Calculated properties

Calculations on Rh3 Sn1 Zn2 (P-3m1, #164) with r2SCAN meta-GGA yield a resistivity at 300 K of 4.7 μΩ cm.